First-principles data

Task: estimate the Boltzmann equation in r2SCAN result for LiCoSbO4 (Imma).
Answer: relative coherence contribution to the lattice thermal conductivity at room temperature (BTE, r2SCAN) 2.93 % and mean relative phonon linewidth at room temperature (r2SCAN) 1.4 %

Task: estimate the Boltzmann equation in r2SCAN result for chrysoberyl (BeAl2O4).
Answer: relative coherence contribution to the lattice thermal conductivity at room temperature (BTE, r2SCAN) 2.65 %, lattice thermal conductivity anisotropy ratio κ_max/κ_min at room temperature (BTE, r2SCAN) 1.70, lowest directional κL at room temperature (r2SCAN, phonon BTE) 20.23 W/(m K), mean relative phonon linewidth at room temperature (r2SCAN) 0.6 % and orientationally averaged κ_lat at room temperature from r2SCAN 28.4 W/(m K)
In experiments on BeAl2O4 (Pnma), the thermal conductivity is 0.23 W/(cm K) (olivine, single crystal).

Task: estimate the Boltzmann equation in r2SCAN+rVV10 result for NaBiGeTe3 (P3m1).
Answer: relative coherence contribution to the lattice thermal conductivity at room temperature (BTE, r2SCAN) 21.52 %, lattice thermal conductivity anisotropy ratio κ_max/κ_min at room temperature (BTE, r2SCAN) 2.03, lowest directional κL at room temperature (r2SCAN, phonon BTE) 0.49 W/(m K), average relative linewidth ⟨Γ/ω⟩ at room temperature from the r2SCAN phonon Boltzmann equation 4.87 % and BTE-calculated mean phonon thermal conductivity κph at room temperature using the r²SCAN functional 0.83 W/(m K)

Task: estimate the Boltzmann equation in r2SCAN result for HfTiO4 (P21212).
Answer: relative coherence contribution to the lattice thermal conductivity at room temperature (BTE, r2SCAN) 11.00 %, lattice thermal conductivity anisotropy ratio κ_max/κ_min at room temperature (BTE, r2SCAN) 1.85, lowest directional κL at room temperature (r2SCAN, phonon BTE) 3.41 W/(m K), mean relative phonon linewidth at room temperature (r2SCAN) 3.3 % and orientationally averaged κ_lat at room temperature from r2SCAN 4.91 W/(m K)

Task: estimate the Boltzmann equation in r2SCAN+rVV10 result for Mg2CdTeSe2 (Cmc21).
Answer: relative coherence contribution to the lattice thermal conductivity at room temperature (BTE, r2SCAN) 2.10 %, lattice thermal conductivity anisotropy ratio κ_max/κ_min at room temperature (BTE, r2SCAN) 1.29, lowest directional κL at room temperature (r2SCAN, phonon BTE) 3.89 W/(m K), average relative linewidth ⟨Γ/ω⟩ at room temperature from the r2SCAN phonon Boltzmann equation 1.21 % and average lattice thermal conductivity at room temperature (r2SCAN+rVV10) 4.4 W/(m K)

Task: estimate the Boltzmann equation in r2SCAN result for Ag2Ga2TeS3 (C2).
Answer: relative coherence contribution to the lattice thermal conductivity at room temperature (BTE, r2SCAN) 18.84 %, lattice thermal conductivity anisotropy ratio κ_max/κ_min at room temperature (BTE, r2SCAN) 1.28, lowest directional κL at room temperature (r2SCAN, phonon BTE) 0.57 W/(m K), average relative linewidth ⟨Γ/ω⟩ at room temperature from the r2SCAN phonon Boltzmann equation 4.38 % and BTE-calculated mean phonon thermal conductivity κph at room temperature using the r²SCAN functional 0.64 W/(m K)

Task: estimate the Boltzmann equation in r2SCAN result for grossite (CaAl4O7).
Answer: relative coherence contribution to the lattice thermal conductivity at room temperature (BTE, r2SCAN) 6.98 %, lattice thermal conductivity anisotropy ratio κ_max/κ_min at room temperature (BTE, r2SCAN) 1.53, lattice thermal conductivity along the least conductive direction at room temperature (r2SCAN) 8.03 W/(m K), average relative linewidth ⟨Γ/ω⟩ at room temperature from the r2SCAN phonon Boltzmann equation 1.18 % and BTE-calculated mean phonon thermal conductivity κph at room temperature using the r²SCAN functional 9.70 W/(m K)

Task: estimate the Boltzmann equation in r2SCAN result for GaAlN2 (P3m1).
Answer: relative coherence contribution to the lattice thermal conductivity at room temperature (BTE, r2SCAN) 0.03 %, lattice thermal conductivity anisotropy ratio κ_max/κ_min at room temperature (BTE, r2SCAN) 1.61, lowest directional κL at room temperature (r2SCAN, phonon BTE) 132.65 W/(m K), average relative linewidth ⟨Γ/ω⟩ at room temperature from the r2SCAN phonon Boltzmann equation 0.31 % and BTE-calculated mean phonon thermal conductivity κph at room temperature using the r²SCAN functional 186.33 W/(m K)